Q: What does r²SCAN+rVV10 with HSE06 band edges give for cubic CaSe(100) on a cubic ZnAl2O4(100) substrate?
A: The valence offset (film less substrate) is 2.69 eV and the conduction offset (film less substrate) is -0.507 eV.

Task: estimate the r²SCAN+rVV10 with HSE06 band edges result for B1 NaI(100) on a TiO2(100) [P42/mnm] substrate.
Answer: valence offset (film less substrate) 1.78 eV and conduction offset (film less substrate) 2.87 eV

Q: What does r²SCAN+rVV10 with HSE06 band edges give for cubic ZnS(110) on a rhombohedral B6As(10-11) substrate?
A: The valence offset (film less substrate) is -0.686 eV and the conduction offset (film less substrate) is -0.673 eV.

Task: estimate the r²SCAN+rVV10 with HSE06 band edges result for cubic KBr(100) on a chalcopyrite AgGaTe2(101) substrate.
Answer: valence offset (film less substrate) -1.98 eV and conduction offset (film less substrate) 2.48 eV

Task: estimate the r²SCAN+rVV10 with HSE06 band edges result for cubic NaBr(110) on a cubic BeSe(110) substrate.
Answer: valence offset (film less substrate) -1.26 eV and conduction offset (film less substrate) 0.743 eV

Q: What does r²SCAN+rVV10 with HSE06 band edges give for monazite NdPO4(001) on a tetragonal SnO2(110) substrate (remark: 4f levels left out)?
A: The valence offset (film less substrate) is -0.223 eV and the conduction offset (film less substrate) is 4.44 eV.

Task: estimate the r²SCAN+rVV10 with HSE06 band edges result for cubic Na2S(111) on a tetragonal Sr2TiO4(001) substrate.
Answer: valence offset (film less substrate) 0.0470 eV and conduction offset (film less substrate) 0.0984 eV

Q: What does r²SCAN+rVV10 with HSE06 band edges give for rock-salt LiF(100) on an orthorhombic Bi2TeO5(100) substrate?
A: The valence offset (film less substrate) is -2.90 eV and the conduction offset (film less substrate) is 5.86 eV.

Q: What does r²SCAN+rVV10 with HSE06 band edges give for β-Mg2Si(111) on a cubic Si(111) substrate?
A: The valence offset (film less substrate) is 0.118 eV and the conduction offset (film less substrate) is -0.460 eV.
When Mg2Si on Si is measured, the Schottky barrier for electrons is 0.52 eV (heavily doped n-type, annealed 300 C, contact resistivity versus doping).

Q: What does r²SCAN+rVV10 with HSE06 band edges give for Pnma Ca2GeO4(101) on Pnma SrZnO2(101)?
A: The valence offset (film less substrate) is -1.51 eV and the conduction offset (film less substrate) is 0.0903 eV.

Task: estimate the r²SCAN+rVV10 with HSE06 band edges result for cubic CuBr(110) on a perovskite LaRhO3(001) substrate.
Answer: valence offset (film less substrate) 0.486 eV and conduction offset (film less substrate) 0.526 eV

Task: estimate the r²SCAN+rVV10 with HSE06 band edges result for cubic RbMnF3(100) on an orthorhombic BaTiO3(100) substrate.
Answer: valence offset (film less substrate) 0.0479 eV and conduction offset (film less substrate) 2.02 eV

Task: estimate the r²SCAN+rVV10 with HSE06 band edges result for Fm-3m BaF2(110) on Pnma GaO2H(100).
Answer: valence offset (film less substrate) -0.0776 eV and conduction offset (film less substrate) 3.23 eV

Task: estimate the r²SCAN+rVV10 with HSE06 band edges result for Cmc21 Si2N2O(100) on R-3 ZnSnF6(01-12).
Answer: valence offset (film less substrate) 3.04 eV and conduction offset (film less substrate) 3.37 eV

Q: What does r²SCAN+rVV10 with HSE06 band edges give for C2/c Ta2O5(100) on C2/c Nb2O5(100)?
A: The valence offset (film less substrate) is 0.107 eV and the conduction offset (film less substrate) is 0.687 eV.

Q: What does r²SCAN+rVV10 with HSE06 band edges give for orthorhombic BaSiO3(001) on a cubic InP(110) substrate?
A: The valence offset (film less substrate) is -2.35 eV and the conduction offset (film less substrate) is 2.73 eV.

Q: What does r²SCAN+rVV10 with HSE06 band edges give for I4mm BaSrTi2O6(100) [perovskite (110)] on F-43m CdTe(110)?
A: The valence offset (film less substrate) is -2.29 eV and the conduction offset (film less substrate) is -0.277 eV.

Task: estimate the r²SCAN+rVV10 with HSE06 band edges result for rhombohedral CaPdF6(11-20) on a cubic PbS(100) substrate.
Answer: valence offset (film less substrate) -4.05 eV and conduction offset (film less substrate) -0.0553 eV

Task: estimate the r²SCAN+rVV10 with HSE06 band edges result for cubic CaSe(100) on a L-Mg2NF(001) substrate.
Answer: valence offset (film less substrate) 0.448 eV and conduction offset (film less substrate) -0.379 eV

Q: What does r²SCAN+rVV10 with HSE06 band edges give for cubic PbSe(100) on a tetragonal BaS3(001) substrate?
A: The valence offset (film less substrate) is 1.86 eV and the conduction offset (film less substrate) is -0.281 eV.

Task: estimate the r²SCAN+rVV10 with HSE06 band edges result for cubic NaCl(100) on a tetragonal Ga2AsP(001) [zincblende (100)] substrate.
Answer: valence offset (film less substrate) -3.67 eV and conduction offset (film less substrate) 1.26 eV

Q: What does r²SCAN+rVV10 with HSE06 band edges give for cubic BaO(100) on a hexagonal CuAlO2(10-10) substrate?
A: The valence offset (film less substrate) is 0.699 eV and the conduction offset (film less substrate) is 0.422 eV.

Task: estimate the r²SCAN+rVV10 with HSE06 band edges result for orthorhombic SrSnO3(010) on a cubic SrZrO3(100) substrate.
Answer: valence offset (film less substrate) -0.372 eV and conduction offset (film less substrate) -1.65 eV

Q: What does r²SCAN+rVV10 with HSE06 band edges give for rock-salt KF(100) on a tetragonal Ba2CaWO6(001) substrate?
A: The valence offset (film less substrate) is -3.44 eV and the conduction offset (film less substrate) is 0.716 eV.

Task: estimate the r²SCAN+rVV10 with HSE06 band edges result for cubic BaF2(110) on an orthorhombic Zn2SnO4(010) [spinel (110)] substrate, fit 2.
Answer: valence offset (film less substrate) -3.00 eV and conduction offset (film less substrate) 3.01 eV

Q: What does r²SCAN+rVV10 with HSE06 band edges give for cubic CdSe(110) on a trigonal Te(10-10) substrate?
A: The valence offset (film less substrate) is -0.853 eV and the conduction offset (film less substrate) is 0.125 eV.

Q: What does r²SCAN+rVV10 with HSE06 band edges give for orthorhombic YF3(010) on a TiO2(110) [P42/mnm] substrate?
A: The valence offset (film less substrate) is -3.27 eV and the conduction offset (film less substrate) is 3.67 eV.

Task: estimate the r²SCAN+rVV10 with HSE06 band edges result for cubic SrO(100) on an orthorhombic InPO4(011) substrate.
Answer: valence offset (film less substrate) 1.49 eV and conduction offset (film less substrate) 1.73 eV

Task: estimate the r²SCAN+rVV10 with HSE06 band edges result for hexagonal Al5C3N(0001) on a trigonal Pr2O3(0001) substrate (remark: 4f levels left out).
Answer: valence offset (film less substrate) 1.83 eV and conduction offset (film less substrate) -1.06 eV

Task: estimate the r²SCAN+rVV10 with HSE06 band edges result for rhombohedral KTbS2(10-11) on a rhombohedral Sb2Te3(0001) substrate (remark: 4f levels left out).
Answer: valence offset (film less substrate) -0.829 eV and conduction offset (film less substrate) 2.10 eV

Q: What does r²SCAN+rVV10 with HSE06 band edges give for R-3c MgCO3(10-14) on I-42d CuBSe2(110)?
A: The valence offset (film less substrate) is -3.76 eV and the conduction offset (film less substrate) is 1.04 eV.

Q: What does r²SCAN+rVV10 with HSE06 band edges give for cubic CdF2(111) on a monoclinic BiO2(111) substrate?
A: The valence offset (film less substrate) is -1.64 eV and the conduction offset (film less substrate) is 1.28 eV.